Computed values

Compound & Theory & Radius of the largest interstitial hole, to the nearest nucleus [Å] \\
\hline
asymmetric Σ3 (22-1)//(001) tilt boundary about [1-10] in BCC Ta & r2SCAN & 2.04 \\